At the PBEsol at r2SCAN's lattice level, the Mg_Zn-Si_Zn associate in B4 zinc oxide (defect charge +2, Cs point symmetry) (remark: further local modes may be missing) shows a mean distance from Si to 4 O neighbours (for the defect's Si) of 1.675 Å and a mean distance from Mg to 3 O neighbours (for the defect's Mg) of 1.957 Å. At the HSE06 at r2SCAN's lattice level, Si on Ga's site next to Ti on Ga's site in beta-Ga2O3 (C2/m) (charge +1, at a 4-fold site of Ga and a 6-fold site of Ga, Cs symmetry) shows a mean distance from Si to 4 O neighbours (for the defect's Si) of 1.647 Å.